Calculated properties

Formula  Case  Functional  Remark  Result
α-cristobalite SiO₂(101) slab with single (Q3) silanols at a coverage of 4.9 nm⁻²  C atom (in C4H9AlO; bonded to H, O and 2 C) of the adsorbed product of the step O-AlMe(OiPr)* + H → O-Al(OiPr)(CH2)* + H2 (earlier: AlMe2(OiPr) monomer binds at O-H and loses Me as CH4), θ = 0.61 nm⁻²  r2SCAN+rVV10  the product may have lower forms  interatomic distance between bonded C and H atoms 1.10 Å; interatomic distance between bonded C and O atoms 1.43 Å; bond distance R(C–C) 1.52 Å; perpendicular height above the outermost heavy atom of the adsorbate-free substrate 2.2 Å
amorphous Al₂O₃ bearing 7.2 fluorine atoms per square nanometer  C atom (bonded to 3 H and Si; one of 3 alike) of intact adsorbed SiMe3(NMe2), θ = 0.90 nm⁻²  r2SCAN+rVV10  one small patch, and a learned potential made the glass; the surface is metastable, as it has a lower form; a bond of the surface opens  interatomic distance between bonded C and H atoms 1.09 Å; interatomic distance between bonded C and Si atoms 1.86 Å; perpendicular height above the outermost heavy atom of the adsorbate-free substrate 0.9 Å
Ru(0001), with a quarter layer of O in hcp hollows (2×2)  C atom (bonded to 3 H and Si; one of 3 alike) of intact adsorbed SiMe3F, coverage 0.99 per nm²  r2SCAN+rVV10  -  interatomic distance between bonded C and H atoms 1.09 Å; interatomic distance between bonded C and Si atoms 1.85 Å; perpendicular height above the outermost heavy atom of the adsorbate-free substrate 2.7 Å
Ir(111)-(2×2) with 0.25 ML of O in fcc sites  C atom (bonded to H and 2 C, and to Ir of the surface) of intact adsorbed acetylacetone (enol), θ = 0.98 nm⁻²  r2SCAN+rVV10  a bond of the surface opens  interatomic distance between bonded C and H atoms 1.09 Å; shortest C–C bond length 1.49 Å; maximum C–C bond length 1.54 Å; C(adsorbate)-Ir(surface) bond distance 2.16 Å; perpendicular height above the outermost heavy atom of the adsorbate-free substrate 1.0 Å
aminated monoclinic HfO₂(001) slab with 3.8 NH₂ and 3.8 OH per nm², both in bridge sites  C atom (bonded to 3 H and C) of intact adsorbed EtSH, θ = 0.95 nm⁻²  r2SCAN+rVV10  the surface is metastable, as it has a lower form  interatomic distance between bonded C and H atoms 1.09 Å; bond distance R(C–C) 1.52 Å; perpendicular height above the outermost heavy atom of the adsorbate-free substrate 2.5 Å
adsorbate-free Mo (110) facet  C atom (bonded to H, 2 C and Ru; one of 3 alike) of intact adsorbed (2,4-dimethylpentadienyl)(ethylcyclopentadienyl)ruthenium, θ = 0.89 nm⁻²  r2SCAN+rVV10  partly dissociated, with a bond stretched by over 18%  interatomic distance between bonded C and H atoms 1.09 Å; shortest C–C bond length 1.43 Å; maximum C–C bond length 1.49 Å; interatomic distance between bonded C and Ru atoms 2.20 Å; perpendicular height above the outermost heavy atom of the adsorbate-free substrate 2.9 Å
(2×1)-reconstructed Si(100) surface with each dimer atom capped by one H  C atom (in C3H7Cl2Si; bonded to 2 H, C and Si) of the adsorbed product of the step Si-H* + Si(nPr)Cl3 → Si-Si(nPr)Cl2* + HCl, θ = 0.85 nm⁻²  r2SCAN+rVV10  the product may have lower forms  interatomic distance between bonded C and H atoms 1.10 Å; bond distance R(C–C) 1.53 Å; interatomic distance between bonded C and Si atoms 1.86 Å; perpendicular height above the outermost heavy atom of the adsorbate-free substrate 3.0 Å